Compound & Case & Theory & Bader charge of the reacting Ru atom at the transition state [e] & Bader charge of the reacting Mo atom at the transition state [e] & Bader charge of the reacting O atom at the transition state [e] \\
\hline
bare Ru(0001) surface & reaction MoOCl4 → MoCl4* + O*, 1.01 nm² cell & r2SCAN+rVV10 & 0.10 & 1.52 & -0.93 \\